GaBF4 in Pnma | DFT-r2SCAN | crystal density: 3.12 g/cc | E_hull (compound itself excluded from the hull): 14 meV/atom | E_coh per atom: 4.68 eV per atom
HgCd3Zn2Te2Se4 in Pm | r²SCAN+rVV10 | crystal density: 6.07 g/cc | E_coh per atom: 2.59 eV per atom
CuSb4I11Br8Cl24 in P-1 | rev-vdW-DF2 | crystal density: 3.58 g/cc | E_hull (compound itself excluded from the hull): 44 meV/atom
Ba2CrS4 in Pnma | DFT-r2SCAN | crystal density: 4.04 g/cc | E_hull (compound itself excluded from the hull): 29 meV/atom | E_coh per atom: 4.53 eV per atom